{"compound": "HfO2/SiO2 dielectric stack on the (001) surface of Si0.75Ge0.25 constrained in plane to the Si lattice constant", "system": "added Sb atom (bonded to 1 O at 2.02 Å, 1 Si at 2.56 Å and 1 Ge at 2.58 Å; 0.3 Å into the Si0.75Ge0.25 from the Si0.75Ge0.25/SiO2 interface at the channel's upper face) at a Si dangling bond (backed by one Ge, one O and one Si) with Sb in place of the Si (charge 0; 0.3 Å into the Si0.75Ge0.25 from the Si0.75Ge0.25/SiO2 interface at the channel's upper face) in a stack", "method": "PBEsol ΔSCF on HSE06 geometries", "remark": "atoms' shifts narrowly missed their lab check; one small model of the interface; the alloy is an ordered stand-in", "Sb 3d XPS chemical shift relative to the free SbH3 molecule (solid referred to the valence band edge of Si0.75Ge0.25, molecule to the vacuum level) [eV]": -6.86}